Calculated properties

Calculations on BiNb2O6 in C2/m with r2SCAN meta-GGA yield a formation energy from the elements of -2.41 eV per atom. Calculations on Bi2(SeO4)(TeO3)2 in C2/c with r2SCAN meta-GGA yield a formation energy from the elements of -1.12 eV per atom. In the lab, Cu3Se2 (P-421m) shows a formation enthalpy of -96.8 kJ/mol (298.15 K, mean of direct synthesis calorimetry and electrochemical cell results). Calculations on Cu3Se2 in P-421m with r2SCAN+rVV10 yield a formation energy from the elements of -0.18 eV per atom. Calculations on trigonal FeNbSe3 in P-31c with r2SCAN+rVV10 yield a formation energy from the elements of -0.65 eV per atom. With r2SCAN+rVV10, we obtain for tetragonal Nb9O21(AsO4) in I-4 a formation energy from the elements of -2.77 eV per atom. Calculations on orthorhombic KLaSiO4 in Pnma with r2SCAN meta-GGA yield a formation energy from the elements of -3.14 eV per atom. With r2SCAN meta-GGA, we obtain for ZrNi2 in Fd-3m a formation energy from the elements of -0.39 eV per atom. Calculations on AuIn3 in P42/n with r2SCAN meta-GGA yield a formation energy from the elements of -0.15 eV per atom.